Computed values

compound  space group  system  theory  remark  result
YInI6  C2, monoclinic  two-dimensional structure, thickness of 2 layers  LDA  -  ionisation energy 6.61 eV
Sr2Ir3CuGa4  P-4m2, tetragonal  -  OFR2  doubtful: it includes the strain energy of another functional's geometry  enthalpy of formation -0.52 eV atom⁻¹
ZrNbMn2  P4/mmm, tetragonal  (110)-oriented surface, 6.5 Å thick film  r²SCAN  doubtful: it includes the strain energy of another functional's geometry  specific surface energy 1.72 J m⁻²
Cu3Au-type Pd3Sn  -  -  N12-SX  -  calculated energy separation between the highest filled and lowest empty states 0.000 eV
Cd2MnSbO6  C2/m, monoclinic  Zn_Cd, site fraction 1/8  r2SCAN+rVV10  not the ground state  energy of substitution -0.14 eV
Cs5HF4  I4/m, tetragonal  neutral H_i, 30-site supercell, all Δμ = 0 relative to the elemental phases  r²SCAN  -  formation energy 1.36 eV
Hf2NiC  Cmcm  (110) surface, 16.4 Å film  r²SCAN  -  WF 3.39 eV
In5Sn2Bi4  P2/m, monoclinic  neutral V_Sn, 33-site supercell, all Δμ = 0 relative to the elemental phases  r²SCAN  doubtful: it includes the strain energy of another functional's geometry  formation energy -0.36 eV
PtPdNi2Si2  P4mm, tetragonal  -  PBEsol  -  N(E) within ~0.4 eV of EF 0.203 states/eV per atom
double perovskite LiLa2MoO6  -  -  r2SCAN+D3(BJ)  -  largest single-site spin moment (m_max) 0.544 Bohr magnetons
Mg3CuAl3Ge2  P-62m, hexagonal  -  optB88-vdW  -  N(E) within ~0.4 eV of EF 0.284 states/eV per atom
LiBaOH  P4/nmm, tetragonal  neutral V_H, 32-site supercell, all Δμ = 0 relative to the elemental phases  PBEsol  -  formation energy 1.30 eV
Mg4PdAu2  R-3m, rhombohedral  (0001)-oriented surface, 21.9 Å thick film  LDA  -  calculated energy gap 0.00 eV
FrCoF3  P63/mmc  Cu substituting for Co, 1 in 6  r2SCAN+rVV10  -  net spin magnetization integrated over the cell 16 Bohr magnetons
RuNi4Al5  P4/m, tetragonal  neutral Ru_Ni, 30-site supercell, all Δμ = 0 relative to the elemental phases  HSE06  doubtful: it includes the strain energy of another functional's geometry  formation energy -0.48 eV
TaS2  R-3m, rhombohedral  -  optB88-vdW  -  N(E) within ~0.4 eV of EF 0.467 states/eV per atom
Ga2Al3N5  Imm2  Zn substituting for Al (site 2 of 2), 1 in 15  r2SCAN+rVV10  -  energy of substitution 4.76 eV
Zr4InSiC2  P-6m2, hexagonal  neutral V_In, 32-site supercell, all Δμ = 0 relative to the elemental phases  SG4  doubtful: it includes the strain energy of another functional's geometry  formation energy 2.98 eV
Si2C  Cm, monoclinic  -  r²SCAN  -  N(E) within ~0.4 eV of EF 0.101 states/eV per atom
Ba2F5  Ibam, orthorhombic  Cl_F (site 2 of 3), 10% Cl substitution  PBEsol  -  N(E) within ~0.4 eV of EF 0.324 states/eV per atom
La2AgCu  Pmn21  (100) surface, 4.7 Å film  HSE06  -  WF 2.89 eV
WCo4Al  P-3m1, trigonal  (10-10)-oriented surface, 12.0 Å thick film  r2SCAN+rVV10  -  WF 4.56 eV
ZrVSe4  P2/m  As substituting for Se (next to 1 V and 2 Zr), 25% As  rVV10  -  N(E) within ~0.4 eV of EF 0.500 states/eV per atom; net spin magnetization integrated over the cell 0.000 Bohr magnetons; largest single-site spin moment (m_max) 0.000 Bohr magnetons
Ir2AgZn9  P4/mmm, tetragonal  Al_Zn (site 1 of 4), site fraction 1/36  HSE06  doubtful: it includes the strain energy of another functional's geometry  energy of substitution 0.08 eV